Computed values

Q: What does r2SCAN give for a Ga atom (bonded to 5 O; 3.42 Å from the defect) at an O vacancy (charge +2; the missing O was bonded to 3 In; nearest metals In at 2.1 Å, In at 2.2 Å, In at 2.4 Å, Ga at 3.2 Å and In at 3.3 Å) in amorphous InGaZnO4 (remark: not checked against measurements; a learned potential made the glass; without the cell's charged background, about 0.2 eV higher per unit of positive charge; with the core hole its sign may differ)?
A: The initial-state chemical shift of the Ga 1s binding energy from its mean in the defect-free film is 0.15 eV and the initial-state contribution to the Ga 1s binding energy shift, referenced to the same atom with no defect present is 0.13 eV.

Q: What does HSE06 on r²SCAN geometries give for an O atom (bonded to 1 Ga and 3 Zn; 3.65 Å from the defect) at interstitial H (charge -1; as H on metal; nearest metals Zn at 1.7 Å, Zn at 1.7 Å, In at 3.2 Å, In at 3.2 Å and Zn at 3.5 Å) in amorphous mixed oxide of indium, gallium and zinc in the atomic proportions 2:1:2 (remark: such values missed their lab check; a learned potential made the glass; usually not the lowest form at this charge; the sign means little, as η is near 1)?
A: The oxygen-17 quadrupolar coupling C_Q is -3.09 MHz.

Task: estimate the HSE06-D3(BJ)//r²SCAN+rVV10 result for the reaction Co* + 2 F* + CH4(g) → Co vacancy + CoF(CH3)(g) + HF(g) at a top Co atom (originally bonded to 5 F) on (110) CoF2 surface (A = 1.25 nm² per surface cell) (remark: r2SCAN+rVV10 missed its lab check on which materials etch).
Answer: overall reaction energy per atom removed 5.62 eV

Q: What does transition-state theory on PBEsol with r²SCAN+rVV10's prefactor give for Ge/Cu(110) (single adatom) (remark: the same calculation in r2SCAN+rVV10 missed its lab check on barriers)?
A: The hopping rate per path in the easiest direction at 25 °C is 1.7e+07 s⁻¹, the hopping rate per path in the easiest direction at 100 °C is 1.8e+08 s⁻¹, the hopping rate per path in the easiest direction at 250 °C is 2.8e+09 s⁻¹ and the hopping rate per path in the easiest direction at 400 °C is 1.3e+10 s⁻¹.

Q: What does r2SCAN give for tantalum nitride (P-62m) (ε structure, uniaxial tensile stress in the [0001] direction) (remark: past the first instability in r2SCAN)?
A: The transverse strain along [2-1-10] at 35% tensile strain is -4.5 %, the transverse strain along [2-1-10] at 37.5% tensile strain is -4.8 % and the transverse strain along [2-1-10] at 40% tensile strain is -5.1 %.

Q: What does optB88-vdW//rev-vdW-DF2 give for NH3(ads) → NH2(ads) + H(ads) on Al-terminated NiAl(100) (remark: not checked against measurements)?
A: The reaction energy E_rxn, non-interacting separate adsorbates is -1.10 eV.

Task: estimate the DD-r²SCAN result for the (C_Si–Cl_i) defect complex in silicon-I (spin-polarized, total moment 1 μB at charge state 0 and 0 μB at charge state -1, not the lowest-energy structure but a metastable one at charge state -1) (remark: one charge would lose its carrier to a band).
Answer: ΔQ in the one-dimensional configuration coordinate diagram (0/-1) 1.12 amu^½ Å and max. atomic displacement, 0/-1 0.16 Å

Task: estimate the PBEsol on r²SCAN geometries result for Ge migration by the vacancy mechanism in W2C (P-31m) (on W's site, paired with a vacancy of W) (remark: the same calculation in r2SCAN missed its lab check).
Answer: activation energy for diffusion with a frozen-in vacancy concentration 1.87 eV

Q: What does rev-vdW-DF2 give for Ti(N(CH3)2)3Cp adsorbed on Si-terminated C54-TiSi2(111) precovered with 7.7 CH3 per nm² (lateral cell area: 1.82 nm²) (remark: this method missed its lab check on clean surfaces)?
A: The energy of formation from gaseous Ti(N(CH3)2)3Cp is -0.64 eV.

Q: What does RPBE at r²SCAN's lattice give for a vacancy of O next to interstitial H in cubic Y2O3 (Ia-3) (charge +1, C1 symmetry, local vibrational mode: the 3rd highest of 3) (remark: the H fills the vacancy)?
A: The harmonic vibrational wavenumber is 852 cm⁻¹.

Task: estimate the LAK on r²SCAN geometries result for an O atom (bonded to 1 In and 3 Zn; 3.16 Å from the defect) at interstitial H (charge -1; as H on metal; nearest metals Zn at 1.5 Å, Zn at 1.8 Å, Zn at 2.1 Å, Zn at 2.7 Å and Zn at 3.1 Å) in In-Zn-O in the amorphous phase (In:Zn at. ratio 1:3) (remark: such values missed their lab check; a learned potential made the glass; usually not the lowest form at this charge).
Answer: oxygen-17 quadrupolar coupling C_Q 3.03 MHz

Task: estimate the PBEsol on HSE06 geometries result for the (Al_Zr–Cl_O) defect complex in baddeleyite (zirconium dioxide) (charge -1, spin 1/2, on the O site with 3 Zr at a mean 2.09 Å, about C1 symmetry, nucleus: Al with 5 O at 1.82 to 2.03 Å and 1 Cl at 2.33 Å, part of the defect, 4.64 Å from the atom with the most spin) (remark: the sign means little, as η is near 1).
Answer: ²⁷Al quadrupolar coupling constant -4.00 MHz

Q: What does PBEsol on r²SCAN geometries give for the point defect Ag_i in tantalum diboride (P6/mmm) (remark: not checked against measurements; it pushes an atom of B off its site)?
A: The solution energy of Ag relative to bulk Ag is 9.44 eV.

Q: What does r²SCAN+rVV10 give for a shorted capacitor of tetragonal (P4mm) PbZr0.5Ti0.5O3 (001) between Ni-ended NiAl(001) electrodes (16 cation planes thick, ending in (Zr,Ti)O2 below and PbO above, ordered alloy, CsCl-type NiAl strained to fit the film, abrupt single-domain model, at the top electrode) (remark: this method missed its lab check; carriers spilled into the film in r2SCAN+rVV10, so barriers and fields reflect a pinned band edge, not the interface; includes any change in the interface's bonding)?
A: The change in the interfacial barrier EC − EF on ferroelectric switching (P away from minus toward the electrode) is 0.92 eV and the effective screening length λ is 0.057 Å.

Q: What does optB88-vdW//rev-vdW-DF2 give for NH2NH on acac-precovered Ru(10-15) (1.8 acac/nm²) (1.69 nm² cell, acac: acetylacetonate) (remark: the same calculation in rev-vdW-DF2 missed its lab check on clean surfaces; the clean surface's cell may differ in width)?
A: The shift in adsorption energy vs. the clean surface (positive if weaker) is -0.04 eV.

Q: What does r²SCAN ΔSCF on r²SCAN+rVV10 geometries give for a C atom (in C4H13N2Si; bonded to 3 H and N; one of 4 alike) of the adsorbed product of the step O-H* + SiH(NMe2)3 → O-SiH(NMe2)2* + HNMe2 on hydroxylated α-Al2O3(0001) (5.1 terminal OH/nm², 5.1 bridging OH/nm²) (coverage 0.73 × 10¹⁴ cm⁻²) (remark: not checked against measurements; the product may have lower forms)?
A: The shift in carbon 1s binding energy from that of carbon bonded to 3 H and N in tris(dimethylamino)silane vapour is -0.43 eV, the initial-state C 1s binding-energy shift vs. C bound to 3 H and N in gas-phase tris(dimethylamino)silane (TDMAS) is 0.51 eV and the final-state effect in the C 1s core-level binding energy shift with respect to C coordinated to 3 H and N in gas-phase 3DMAS is -0.94 eV.